Calculated properties

Compound  Space group  Case  Method  RPBE band gap [eV]
BePO3F  No. 146  compare: mixture  RPBE  5.98